W3MoGeSi7 (space group Amm2) by DFT-r2SCAN -> mean density of states in a window of roughly ±0.4 eV centred on EF 0.109 states/eV per atom
InBN2 (space group P3m1), at 4 GPa by GW (G0W0 from PBE) -> calculated smallest direct gap 1.562 eV
magnesium zinc oxide (Mg3Zn5O8) (space group P3m1), under +3% shear between [11-20] and [0001] by HSE06@PBE -> calculated E_gap 3.13 eV
rutile IrO2, (001)-plane biaxial strain: -0.75% by DFT-PBEsol -> mean density of states in a window of roughly ±0.2 eV centred on EF 0.467 states/eV per atom, E_strain 2.067 meV atom⁻¹
ZnGa2S2Se2 (space group C2) by SevenNet-l3i5 (machine-learned potential) -> GH 22.24 GPa, Hill-averaged Young's modulus 56.28 GPa, isotropic Poisson ratio (VRH) 0.266, longitudinal wave speed cL in a polycrystal 4.009 km/s, vt (polycrystal) 2.265 km/s, Debye temperature ΘD from the average sound velocity 262.4 K
Bi3Te2Se (space group P-3m1), lattice fixed to that of Bi3Te2S by PBE+D3(BJ) -> elastic stiffness constant C44 43.27 GPa
Y4P2O3 (space group P-6m2) by SevenNet-0+D3(BJ) (machine-learned potential) -> average volume per atom 18.5 A^3/atom
Mg4GeBr4 (space group P-43m) by DFT (LDA) -> hole effective mass (harmonic mean over directions) 0.276 m0
sodium iodide (NaI) (space group Fm-3m), (001)-plane biaxial strain: +1.2% by DFT-PBEsol -> calculated smallest direct gap 3.546 eV [experiment: unstrained NaI (rock salt, Fm-3m): band gap 5.9 eV (mostly low-temperature values)]
tantalum arsenide (Ta3As5) (space group Pmmm), under an applied pressure of 12 GPa by DFT-PBE -> average volume per atom 16.1 A^3/atom
Al4Bi2AsSb (space group P-42m) by PET-OMAD-S (machine-learned potential) (remark: without LO-TO splitting) -> highest Γ-point phonon frequency 327 cm-1
trirutile-type MgTa2O6, under an applied pressure of 8 GPa by revPBE -> hole effective mass (harmonic mean over directions) 1.853 m0
Nb6WC2N5 (space group P3m1), +1.5% biaxial strain in (0001), no Poisson relaxation by DFT-PBEsol -> mean density of states in a window of roughly ±0.4 eV centred on EF 0.307 states/eV per atom, half-trace of the in-plane stress tensor (compression negative) 11.11 GPa
Sr-In-Bi compound SrInBi (space group P6_3/mmc) by PET-OMAD-S (machine-learned potential) -> elastic stiffness constant C11 48.66 GPa, elastic stiffness constant C12 51.02 GPa, elastic stiffness constant C13 17.18 GPa, elastic stiffness constant C33 41.81 GPa, elastic stiffness constant C44 12.54 GPa
GeSi2 (space group P-3m1), +1.2% uniaxial strain along [1-100] by DFT-PBEsol -> mean strain normal to the load axis -0.246 %
lanthanum manganese cobalt silicide (La2MnCoSi2) (space group P-4m2), ε_[110] = +1.2%, uniaxial by DFT-PBEsol (remark: doubtful) -> mean strain normal to the load axis -0.323 %
GaP (space group R-3m), at 4 GPa by DFT-PBEsol -> me* 0.26 m0 [experiment: GaP (F-43m): electron mass 0.25 m_e (n-type, cyclotron mass, B along [100], pulsed-field cyclotron resonance)]
Pt2Pd3Ge2Sn3 (space group P3m1) by optB88-vdW -> mean density of states in a window of roughly ±0.2 eV centred on EF 0.460 states/eV per atom
hafnium tin oxide (HfSnO4) (space group Cmmm), ε_[100] = +2.4%, uniaxial by DFT-PBEsol -> E_strain 6.927 meV atom⁻¹, uniaxial normal stress (compression negative) 7.706 GPa
tin silicide (SnSi5) (space group P3m1), +2.4% biaxial strain in (0001), no Poisson relaxation by DFT-PBEsol -> E_strain 14.90 meV atom⁻¹, half-trace of the in-plane stress tensor (compression negative) 4.276 GPa
GeSiP2Cl2 (space group Pmm2) by r2SCAN+D3(BJ) -> average volume per atom 23.6 A^3/atom
Mn-Ga compound MnGa (space group P4/mmm), lattice fixed to that of TiGa by DFT-PBE -> magnetization M 1.46 μ_B/atom
In5GaN6 (space group P3m1), +0.5% uniaxial strain along [0001] by DFT-PBE -> average volume per atom 15.4 A^3/atom
wurtzite AlN, (0001)-plane biaxial strain: -1% by DFT-PBEsol -> calculated smallest direct gap 4.318 eV [experiment: unstrained AlN (adamantine, P63mc): band gap 6.2 eV (300 K)]